DFT results

Q: What does r²SCAN+rVV10 give for the band of the symmetric C-H stretch of CH3 bonded to Al (2 modes per cell) at the reacting site after the step Hf-O-H* + AlMe3 → Hf-O-AlMe2* + CH4 (earlier: HfCl4 binds at O-H and loses Cl as HCl, then H2O replaces the grafted group's Cl with OH, releasing HCl (three times)) on α-cristobalite SiO2(101) with 4.9 single silanols per nm² (1.6 nm² cell) (remark: such values missed their lab check in r2SCAN+rVV10; the product may have lower forms)?
A: The intensity-weighted average harmonic wavenumber is 2987 cm⁻¹, the Morse estimate of the anharmonic vibrational wave number is 2858 cm⁻¹ and the harmonic frequency of the deuterated isotopologue (D replacing H) is 2144 cm⁻¹.